Pca2_1 HfO2 (100) slab in vacuum (6 cation layers), polar along c, each face carrying 1 HCl per 25 Å² surface cell; one-shot HSE06 on r²SCAN+rVV10 orbitals and geometries (remark: this method missed its lab check; sensitive to the arrangement of H; the k-mesh can miss a band edge); ionization energy (IE) from the bulk VBM to the mean vacuum level of the two faces 9.25 eV
Pca2_1 Hf0.5Zr0.5O2 (111) slab in vacuum (5 cation layers), polarization along c, alternating Hf/Zr cation planes, biaxially strained by -1.5%, bare surfaces; r²SCAN+rVV10 (remark: not checked against measurements; the k-mesh can miss a band edge); ionization energy at the positive polar face 5.22 eV; IE of the P⁻ face 7.38 eV; χ (P⁺ surface) 2.46 eV; depth of the conduction band minimum below the vacuum level of the negative polar face 4.62 eV; computed bandgap energy (counting any surface states) 2.76 eV
Pca2_1 ZrO2 (110) slab in vacuum (4 cation layers), polar along c, both faces bare; one-shot HSE06 on r²SCAN+rVV10 orbitals and geometries (remark: this method missed its lab check; the k-mesh can miss a band edge); ionization energy (IE) from the bulk VBM to the mean vacuum level of the two faces 6.88 eV